Simulation summary

When MnFe(11-20) (P-6m2, #187) (t_film = 6.1 Å) is calculated with PET-OMat-S (machine-learned potential), the surface energy is 2.85 J/m2.